First-principles data

[r²SCAN] monoclinic hafnium dioxide, yttrium–vacancy complex (Y_Hf–Va_O), O site with Hf coordination number 3 and average bond distance 2.08 Å, supercell moment 0 μB for charge +1, 1 μB for charge 0, metastable atomic arrangement for charge 0 (remark: from an extrapolated curve; such barriers missed their lab check, and real ones can be far lower): classical capture barrier from the configuration-coordinate curves (electron capture at charge +1) = 0.01 eV
[r²SCAN] alpha-aluminium oxide in No. 167, arsenic incorporated on the aluminum sublattice, net spin moment: 1 μB for charge -1, 0 μB for charge -2 (remark: such barriers missed their lab check, and real ones can be far lower): classical capture barrier from the configuration-coordinate curves (electron capture at charge -1) = 0.00 eV, Marcus capture barrier (electron capture at charge -1) = 0.00 eV
[HISS] c-indium sesquioxide, zinc–vacancy complex (Zn_In–Va_In), on In bonded to 6 O at 2.18 Å on average and In bonded to 6 O at 2.19 Å on average, magnetization 3 μB per cell at charge +1 and 2 μB per cell at charge 0 (remark: the same atoms are lower as another defect; the spin is unsure; such barriers missed their lab check, and real ones can be far lower): classical capture barrier from the configuration-coordinate curves (electron capture at charge +1) = 0.20 eV, Marcus capture barrier (electron capture at charge +1) = 0.22 eV
[DD-r2SCAN] wurtzite gallium(III) nitride in No. 186, beryllium–vacancy complex (Be_Ga–Va_Ga), net spin moment: 2 μB for charge -2, 1 μB for charge -3 (remark: the pair isn't bound at some charges; such barriers missed their lab check, and real ones can be far lower): classical capture barrier from the configuration-coordinate curves (electron capture at charge -2) = 0.12 eV, Marcus capture barrier (electron capture at charge -2) = 0.15 eV, Marcus capture barrier (hole capture at charge -3) = 1.30 eV
[r²SCAN] monoclinic ZrO2 in P21/c, Pd on Zr's site, net spin 1 μB at charge -1 and 0 μB at charge -2, in a metastable form at charge -2 (remark: a lower electronic state was found; such barriers missed their lab check, and real ones can be far lower): classical capture barrier from the configuration-coordinate curves (electron capture at charge -1) = 0.11 eV, Marcus capture barrier (electron capture at charge -1) = 0.08 eV
[DD-r2SCAN] ordered Hf0.5Zr0.5O2 in No. 7, carbon incorporated on the oxygen sublattice, O site, 2 Hf + 2 Zr neighbours at a mean 2.19 Å, net moment 0 μB at charge +2 and 1 μB at charge +1, metastable form at charge +2 (remark: one charge is never the lowest (negative U); such barriers missed their lab check, and real ones can be far lower): classical capture barrier from the configuration-coordinate curves (electron capture at charge +2) = 0.76 eV, Marcus capture barrier (electron capture at charge +2) = 0.64 eV
[DD-r2SCAN] beta-gallia in No. 12, cobalt incorporated on the gallium sublattice, Ga site with O coordination number 6 and average bond distance 2.00 Å, supercell moment 0 μB for charge 0, 1 μB for charge -1, metastable atomic arrangement for charge -1 (remark: the spin is unsure; a lower electronic state was found; a real capture probably passes through an excited state; the host also self-traps holes; such barriers missed their lab check, and real ones can be far lower): classical capture barrier from the configuration-coordinate curves (hole capture at charge -1) = 0.77 eV, Marcus capture barrier (hole capture at charge -1) = 0.71 eV
[r²SCAN] 4H-SiC in P63mc, Mg on Si's site next to Si on C's site, on the quasi-cubic site of C and the quasi-cubic site of Si, net spin 2 μB at charge +2 and 1 μB at charge +1, in a metastable form at charge +1 (remark: one charge is never the lowest (negative U); it has rearranged away from the named sites; from an extrapolated curve; such barriers missed their lab check, and real ones can be far lower): classical capture barrier from the configuration-coordinate curves (electron capture at charge +2) = 0.36 eV
[HISS] quartz (silicon dioxide) in No. 154, magnesium–lithium complex (Mg_Si–Li_i), net spin moment: 1 μB for charge +2, 2 μB for charge +1, metastable defect configuration for charge +1 (remark: it has rearranged away from the named sites; the same atoms are lower as another defect; a lower electronic state was found; one vibration describes it poorly; from an extrapolated curve; such barriers missed their lab check, and real ones can be far lower): classical capture barrier from the configuration-coordinate curves (electron capture at charge +2) = 0.35 eV
[HSE06] carbon in No. 227, germanium–hydrogen complex (Ge_C–H_i), net spin moment: 0 μB for charge +1, 1 μB for charge 0 (remark: it has rearranged away from the named sites; the pair isn't bound at some charges; from an extrapolated curve; such barriers missed their lab check, and real ones can be far lower): classical capture barrier from the configuration-coordinate curves (electron capture at charge +1) = 1.56 eV